PtCu2 (P-3m1), (10-10) surface, 9.2 Å film by HSE12s (remark: doubtful: it includes the strain energy of another functional's geometry) -> surface energy 1.8 J/m2
CaSb2F12, neutral F vacancy (site 5 of 6) in a sheet, 30-atom cell by DFT-PBEsol -> net spin moment of the cell 1 μB, largest spin moment on one atom 0.150 μB
Sr2Sn3O8 (No. 12), (110) face, 16.7 Å thick film by HISS -> calculated smallest direct gap 4.524 eV
scandium(III) telluride (Sc2Te3) (No. 167), (0001) face, 6.6 Å thick film by DFT-PBEsol -> surface energy 0.8 J/m2
ZrTaSn2S8 (P2/m), In substituting for Sn (site 2 of 2), 1 in 4 by MACE-MPA-0 (machine-learned potential) (remark: doubtful: it includes the strain energy of another functional's geometry) -> substitution energy 0.3 eV
CrIn2S4 (Imma) by PBEsol+DMFT -> calculated band gap 0.0 eV
SnSTe (No. 160), Pb(Sn) (3-fold site), substitution level 1/8 by TM (remark: doubtful: it includes the strain energy of another functional's geometry) -> substitution energy 0.6 eV
NdNi2P2 (I4/mmm) by DFT-r2SCAN -> magnetic moment 0.6 μB/atom
SrMg2O3 (No. 71), (100) face, 6.7 Å thick film by DFT-r2SCAN -> surface energy 1.4 J/m2
Zr2NbIn (P4/mmm), (110) surface, 5.0 Å film by rMS-RPBEl -> work function 4.0 eV
nickel phosphorus triselenide (NiPSe3) (No. 148), 2D slab, 1L by PBEsol+DMFT (remark: not the ground state) -> largest lasting moment of a d shell in the paramagnet 1.805 μB, largest instantaneous moment of a d shell 1.870 μB
Cs3RbOBr2 (No. 71) by DFT-r2SCAN (remark: doubtful) -> hole mass (harmonic mean over directions) 1.005 m_e
Pt2Ag3 (No. 139), (101) face, 11.0 Å thick film by HSE12 -> work function 4.7 eV
Sc2HfIr9 (P4/mmm), neutral Ir-on-Sc antisite, 24-atom cell, from the pure elements by DFT-HSE06 (remark: doubtful: it includes the strain energy of another functional's geometry) -> formation energy 2.3 eV
Cd5Zn2S4Se3 (No. 160) by DFT-r2SCAN -> calculated widest gap near the Fermi level 1.058 eV, calculated gap between filled and empty levels 1.058 eV
cubic copper(I) nitride, Cr(Cu), 2.08% Cr-doped by DFT-PBEsol (remark: doubtful: the moment doesn't fit the electron count, so bands are partly filled on this k-mesh) -> net spin moment of the cell 4.625 μB, largest spin moment on one atom 2.965 μB